Simulation summary

Crystal & System & Functional & Remark & Axial ¹⁸³W hyperfine coupling b (A∥ = a + 2b) [MHz] \\
\hline
monoclinic HfO2 & tungsten-for-hafnium substitution paired with a lanthanum-for-hafnium substitution, charge -1, spin 1, about C1 symmetry, nucleus: W with 7 O at 1.97 to 2.21 Å, part of the defect and with the most spin & DD-PBE0 on HSE06 geometries & transition-metal guests' couplings missed their lab check; the orbital term is left out, and may be large; the isotropic part lacks core polarization & -9.85 \\